Computed values

SrMg2Cu2 [#69]; r²SCAN; lattice parameter a 6.146 Å; b 6.162 Å; cell length c 11.66 Å; volumetric mass density 3.962 g/cm³; average distance from each atom to its closest neighbor 2.741 Å; Sr–neighbour distance averaged over the 16 closest atoms 3.474 Å
RuPtAl2 [#47]; mBEEF; formation energy -1.11 eV per atom
AlGaPBi [#9]; B3LYP; computed bandgap 1.41 eV
Cd4SSe3 [Pm], +1.6% biaxial strain in the (001) plane, other dimensions held; PET-OMat-S (machine-learned potential); min. optical phonon freq. at Γ (imag. as negative) 38.46 1/cm
TiTaP [Pmmn]; r²SCAN (remark: doubtful: it includes the strain energy of another functional's geometry); formation energy -0.82 eV per atom
ordered Sc0.25Ga0.25Al0.5N [#25]; LAK; electron effective mass m* 0.58 m_e
CaNi [#194]; SevenNet-0 (machine-learned potential) (remark: without LO-TO splitting); highest-frequency Γ mode without LO–TO splitting 209 1/cm
RbCd5 [P6/mmm]; HSE; electronic density of states near the Fermi level (within about 0.2 eV) 0.381 states/eV per atom
LuNa2GaS4 [#82]; HSE; min. optical phonon freq. at Γ (imag. as negative) 86.55 1/cm
Ba3FeBi2O9 [#164], +6.75% shear, axes [11-20] and [1-100]; HSE; net spin moment 0.31 Bohr magnetons per atom
CdZn3Hg2S5Se [#8], +2.4% biaxial strain parallel to (001); r²SCANh+SOC; computed bandgap 1.38 eV
AuGeTe4 [#12]; BEEF-vdW; computed bandgap 0.00 eV